crystal	case	method	remark	result
a 4-layer stack of MoSe2 in AbA CaC AcA CbC stacking	sites lettered from the bottom, anions in capitals	rev-vdW-DF2	not checked against measurements; sensitive to the choice of valence shells	per-interface interlayer cohesive energy 22.72 meV/Å²
an antiparallel bilayer of SnS2 sliding from AbC AcB to AbC BaC stacking	at +2% biaxial strain, sites lettered from the bottom, anions in capitals	optB86b-vdW	not checked against measurements; this method probably binds layers somewhat too strongly	interlayer binding energy 19.81 meV/Å²; potential energy barrier for sliding one layer over the other 21.91 meV per unit cell; sliding energy barrier per unit area 1.806 meV/Å²
bilayer of α-In2Se3-type Al2Se3 (fourfold side down) sliding from AbBcA BcCaB to AbBcA CaAbC stacking	sites lettered from the bottom, anions in capitals	rev-vdW-DF2	not checked against measurements; rough, as the gap is nearly or fully closed; sensitive to the choice of valence shells	interlayer binding energy (in AbBcA BcCaB stacking) 17.15 meV/Å²; peak interlayer shear stress (out of AbBcA BcCaB stacking) 324 MPa
HfSSe (Se-Hf-S from the bottom) on HfS2 bilayer sliding from AbC AbC to AbC BcA stacking	sites lettered from the bottom, anions in capitals, strained to a common lattice	LDA	not checked against measurements; the LDA lacks long-range dispersion	E_bind in the AbC AbC stacking 13.17 meV/Å²
a bilayer of H-WSTe (Te-W-S from the bottom) on H-WSTe (S-W-Te from the bottom) sliding from AbA BaB to AbA CbC stacking	sites lettered from the bottom, anions in capitals	optB86b-vdW	not checked against measurements; sensitive to the choice of valence shells	interlayer binding energy per unit area in the AbA BaB configuration 27.00 meV/Å²; interlayer sliding barrier starting from the AbA BaB configuration 53.14 meV per unit cell; sliding barrier per area (initial stacking AbA BaB) 5.489 meV/Å²; lateral sliding barrier from the AbA CbC-stacked structure 0.22 meV per unit cell; maximum shear stress along the interlayer sliding path out of AbA BaB 962 MPa
parallel bilayer of GaSe-type AlSe on SnS2 sliding from AbC AbbA to AbC BccB stacking	sites lettered from the bottom, anions in capitals, strained to a common lattice	LDA	not checked against measurements; the LDA lacks long-range dispersion	interlayer binding energy (in AbC AbbA stacking) 9.75 meV/Å²
SnSSe (Se-Sn-S from the bottom) on PtSe2 bilayer sliding from AbC AbC to AbC BcA stacking	sites lettered from the bottom, anions in capitals, strained to a common lattice	optB86b-vdW	not checked against measurements; sensitive to the choice of valence shells	interlayer binding energy (in AbC BcA stacking) 23.01 meV/Å²; sliding barrier starting from the AbC BcA stacking configuration 25.59 meV per unit cell; sliding barrier per area (out of AbC BcA stacking) 2.124 meV/Å²; interlayer slip barrier from AbC AbC stacking 21.92 meV per unit cell; peak interlayer shear stress (out of AbC BcA stacking) 478 MPa
an antiparallel bilayer of MgCl2 on HfS2 sliding from AbC AcB to AbC BaC stacking	sites lettered from the bottom, anions in capitals, strained to a common lattice	optB86b-vdW	not checked against measurements; this method probably binds layers somewhat too strongly	interlayer adhesion energy in AbC AcB stacking 18.04 meV/Å²; interlayer sliding barrier, starting from the AbC AcB stacking 14.34 meV per unit cell; area-normalized sliding barrier from AbC AcB stacking 1.266 meV/Å²; interlayer sliding barrier, starting from the AbC BaC stacking 7.33 meV per unit cell
vertical heterostructure of two MoSe2 layers beneath one WSe2 layer, arranged AbA BaB AcA from the bottom up	sites lettered from the bottom, anions in capitals, strained to a common lattice	rev-vdW-DF2	not checked against measurements; sensitive to the choice of valence shells	per-interface interlayer cohesive energy 22.71 meV/Å²
SnSSe (Se-Sn-S from the bottom) on ZrSe2 bilayer sliding from AbC AbC to AbC BcA stacking	sites lettered from the bottom, anions in capitals, strained to a common lattice	LDA	not checked against measurements; rough, as the gap is nearly or fully closed; the LDA lacks long-range dispersion	E_bind in the AbC AbC stacking 14.06 meV/Å²
AbA BcB CbC AcA CbC-stacked 5-layer MoS2	sites lettered from the bottom, anions in capitals	rev-vdW-DF2	not checked against measurements; this method probably binds layers somewhat too strongly	per-interface interlayer cohesive energy 22.69 meV/Å²
a parallel bilayer of MgCl2 on PtS2 sliding from AbC AbC to AbC BcA stacking	sites lettered from the bottom, anions in capitals, strained to a common lattice	LDA	not checked against measurements; the LDA lacks long-range dispersion	E_bind in the AbC AbC stacking 7.92 meV/Å²
a 3-layer stack of GaS in AbbA BaaB AbbA stacking	sites lettered from the bottom, anions in capitals	optB86b-vdW	not checked against measurements; this method probably binds layers somewhat too strongly	per-interface interlayer cohesive energy 19.11 meV/Å²
6-layer WS2 with AbA BcB CaC AbA BcB CaC stacking	sites lettered from the bottom, anions in capitals	rev-vdW-DF2	not checked against measurements; this method probably binds layers somewhat too strongly	per-interface interlayer cohesive energy 22.58 meV/Å²
bilayer heterojunction with a HfSe2 top layer and a polar CuBiP2Se6 bottom layer	√3×√3 on 1×1 cells, rotated by 30°, the polar layer strained to fit, the polar layer's dipole away from HfSe2, which lies on its side without the Cu	optB86b-vdW	not checked against measurements; sensitive to the choice of valence shells	interlayer binding energy 21.67 meV/Å²; interlayer separation measured between the facing planes of atoms 3.120 angstrom
bilayer of α-In2Se3-type In2S3 (fourfold side down) sliding from AbBcA BaAcB to AbBcA CbBaC stacking	sites lettered from the bottom, anions in capitals	optB86b-vdW	not checked against measurements; rough, as the gap is nearly or fully closed; a layer's own planes slip at some shifts, so it may keep its form only by symmetry; this method probably binds layers somewhat too strongly	interlayer binding energy (in AbBcA BaAcB stacking) 19.62 meV/Å²